Calculations on gas-phase NH2⁺ formation via e⁻ + BF2(NH2) → BF2 + NH2⁺ + 2e⁻ with ωB97M-V//ωB97X-D3(BJ) (remark: not checked against measurements) yield a 0 K thermochemical threshold energy of 17.00 eV.
Calculations on perovskite BaTiO3 with 1 Ba replaced by Mg in a supercell of 8 formula units (fully optimized at 0 GPa, space group P4mm, pseudocubic axes chosen so that a ≤ b ≤ c) with r2SCAN+rVV10 (remark: not checked against measurements; the cell is polar, so this may be a frozen ferroelectric's response; includes local shifts around the defects) yield a P_ion (formal charges) of 37.8 μC/cm².
Calculations on the reaction O-H* + SiH2(NEt2)2 → O-SiH2(NEt2)* + HNEt2 (first ligand exchange) on hydroxylated m-HfO2(-111) with 2.3 terminal and 2.3 bridging OH groups per nm² (lateral cell area of 1.31 nm²) with RPBE//r2SCAN+rVV10 (remark: not checked against measurements; the reference surface relaxed to a lower form) yield an E_ads of the unreacted molecule (negative = bound) of 0.70 eV, an energy change on going from the separated reactants to the separated products of 0.42 eV and a reaction energy for the lowest-energy site found, between separated reactants and separated products of -0.32 eV.
With RPBE ΔSCF on r2SCAN+rVV10 geometries, we obtain for a surface Ru atom (bonded to 9 Ru, and to C of the adsorbate; 1.1 Å below the adsorbate-free surface's top heavy atom) beside reacted Cr(CO)6 (split into C5CrO5 (on Ru) and CO (on Ru)) on Ru(0001), with a quarter layer of O in hcp hollows (2×2) (coverage 0.99 per nm²) (remark: its lab check passed, but had no case like this; other products may be lower) a Ru 3d5/2 core-level binding energy relative to EF (calibrated against one experimental peak) of 279.82 eV and a ΔBE(Ru 3d5/2) vs. the substrate peak of -0.18 eV.
With a collision-limit estimate on CCSD(T)//PBE0-D3(BJ) with Lindemann falloff, we obtain for the gas-phase reaction MoO2I2 → MoO2I + I (remark: not checked against measurements) a log₁₀ kub (s⁻¹), upper bound at T = 300 °C and p(N2) = 100 Pa of -10.3.
With ωB97X-D3(BJ), we obtain for gas-phase Si2H6 activation by MoBr4 through oxidative addition to yield Mo(SiH3)2Br4 a Hirshfeld charge q_Mo in reactant 1 of 0.49 e, a reacting Si–Si bond distance in reactant 2 of 2.33 Å, a Si–Si Mayer BO (reacting bond of reactant 2) of 0.95 and a Si Hirshfeld charge (reaction site, second reactant) of 0.2 e.
With LAK on r2SCAN geometries, we obtain for a Ga atom (neighbours O at 1.83, 1.85 and 1.92 Å; nearest metal Zn at 2.64 Å; 2.44 Å from the defect) with the most spin in its sphere at an O vacancy holding one H (charge 0; as H on metal; the missing O was bonded to 2 Ga and 2 Zn; nearest metals Zn at 1.9 Å, Zn at 2.0 Å, Ga at 2.4 Å, Ga at 2.4 Å and Zn at 3.1 Å) in Ga-Zn-O in the amorphous phase (Ga:Zn at. ratio 1:1) (remark: not checked against measurements; a learned potential made the glass; the isotropic part lacks core polarization; this form is never the stable one in HSE06) an isotropic ⁶⁹Ga hyperfine interaction A_iso of 1964 MHz, a ⁶⁹Ga principal hyperfine coupling (smallest in magnitude) of 1894 MHz, a principal value of A(⁶⁹Ga) with the second-largest magnitude of 1897 MHz and a principal ⁶⁹Ga hyperfine coupling constant of largest magnitude of 2102 MHz.
With transition-state theory on rev-vdW-DF2//r2SCAN+rVV10 (no better than guessing on published processes), we obtain for the initial uptake of HfCl4 after the inhibitor (dimethylamino)trimethylsilane (100 Pa; a layer with a one-molecule gap in each cell wherever it stays) on bare Cu(111) as against amorphous HfO2 with 6.7 × 10¹⁴ OH/cm² (partial pressure of the precursor: 10 Pa) (remark: this method missed its lab check on sticking probabilities; first steps on ideal surfaces, not a film's selectivity; one patch of a glass that a learned potential made; the limits are for a further step that takes 1 s or no time; this approach missed its lab check on selectivity; uptake on HfO2 may be too high) a lower bound on the base-10 logarithm of the uptake rate on Cu(111) relative to HfO2 at 150 °C of -8.8, a lower bound on the base-10 logarithm of the uptake rate on Cu(111) relative to HfO2 at 250 °C of -10.2, an upper limit of log10(R_Cu(111)/R_HfO2) for uptake at 150 °C of 0.0 and an upper limit of log10(R_Cu(111)/R_HfO2) for uptake at 250 °C of 0.0.
Calculations on La_Si–Si_i complex in tetragonal LaSi2 in I41/amd, no. 141 (lowest-energy configuration found) with PBEsol + dilute-defect thermodynamics with r2SCAN vibrations (remark: not checked against measurements) yield a log10 of the equilibrium defect site fraction (per lattice site) at 400 °C, on-stoichiometry of -46.6, a log10 of the equilibrium defect concentration per lattice site at 400 °C with 0.2 at.% excess La of -36.3 and a log10 of the equilibrium defect concentration per lattice site at 400 °C with 0.2 at.% excess Si of -50.2.
Calculations on the band of the Si-N stretch of NH bonded to Hf and Si (one mode per cell) at the reacting site after the step N-H* + HfCl4 → N-HfCl3* + HCl on fully passivated Si(100)-2×1 with one NH2 on each dimer atom along one side of the row and one H on each along the other (A_cell = 1.2 nm²) with r2SCAN+rVV10 (remark: the product may have lower forms) yield an average interatomic distance in the bonds that stretch of 1.734 Å, a Cartesian harmonic force constant k coupling the two atoms along their bond of 18.6 eV/Å² and a band composition (share of the assigned motion) of 59 %.
With RPBE at r2SCAN's lattice, we obtain for a H interstitial paired with an Al-for-Ga substitution in GaN (charge +1, Cs symmetry, local vibrational mode: the highest of 6, mainly a stretch of N-H) a mode frequency (harmonic) of 3516 cm^-1.
With RPBE//rev-vdW-DF2, we obtain for C2H5* + O* → C2H4* + OH* on Ir(111) an E_act vs. separately adsorbed reactants of 1.38 eV.